Calculated properties

We ran rev-vdW-DF2 on the reaction 11/3 Ni2Al3(s) + Ni(tmeda)Cl2(g) → 2/3 AlCl3(s) + 25/3 NiAl(s) + 2 AlN(s) + 2 C(s) + 4 CH4(g) (tmeda: tetramethylethylenediamine) (remark: this method missed its lab check, putting depositions too far uphill) and found that its electronic energy of reaction is -10.01 eV, its reaction free energy ΔG(T = 200 °C, pi = 1 bar for each gas) is -12.40 eV, its reaction free energy ΔG(T = 300 °C, pi = 1 bar for each gas) is -12.81 eV and its reaction free energy ΔG(T = 400 °C, pi = 1 bar for each gas) is -13.21 eV.